Simulation summary

Calculations on chalcopyrite CuGaS2 with r2SCAN yield an elastic shear modulus of 39.4 GPa, a Young's modulus (Y) of 103 GPa, a lateral contraction ratio ν of 0.30, a crystallographic density Dx of 4.41 g/cm^3, a bulk modulus (K) of 85.8 GPa and a universal anisotropy factor AU of 0.83. As measured, it has a density of 4.35 g/cm³ (gallite, calculated from X-ray cell) and a bulk modulus of 96 GPa (gallite, isothermal, static compression).

Calculations on RbMg4Tl5 [P4/mmm] with r2SCAN yield a density of states at the Fermi level of 0.34 per eV per atom.

Calculations on Sr2Pt3Au4 [Fmmm] with r2SCAN yield an imaginary part of the interband dielectric function at 3 eV of 10 and an imaginary part of the interband dielectric function at 5 eV of 5.4.

Calculations on Sc3CoAl3Ge2 [P-62m] with r2SCAN (remark: metallic, and in good metals electrons carry most of the heat) yield a carrier thermal conductivity at 300 K according to the Wiedemann–Franz law of 22 W m⁻¹ K⁻¹, a Pugh's ductility index (B/G) of 1.26, a longitudinal elastic wave velocity (vl) of 7.00 km s⁻¹, a shear sound velocity of 4.35 km s⁻¹, a Debye-averaged speed of sound of 4.80 km s⁻¹, a Debye temperature TD of 558 K and a κL,min of 1.3 W m⁻¹ K⁻¹.

With r2SCAN+rVV10, we obtain for PbSe2 [Pnnm] a hole eff. mass (b direction) of 0.19 m_0, a hole effective mass along a of 1.3 m_0 and an effective mass of holes in the c direction of 1.8 m_0.

Calculations on Fr2SbF8 [C2/m] with r2SCAN yield a μ_0M_s of 0.043 T.

Calculations on Ba2GdPaO6 [C2/m] with r2SCAN yield an average partial charge on barium by Bader partitioning of 1.57 e, an average partial charge on gadolinium by Bader partitioning of 2.13 e, an average partial charge on protactinium by Bader partitioning of 2.89 e and an average partial charge on oxygen by Bader partitioning of -1.36 e.

Calculations on CuZnP [R3m] with r2SCAN yield a Drude plasma energy ħΩ_p of 1.42 eV, a Fermi velocity vF (rms) of 3.96 ×10⁵ m/s, a bulk resistivity × electron mean free path of 103 ×10⁻¹⁶ Ω m², a smallest principal plasma frequency of 1.22 eV, a largest intraband plasma frequency of 1.50 eV and a resistivity–mean free path product along the best axis of 88.9 ×10⁻¹⁶ Ω m².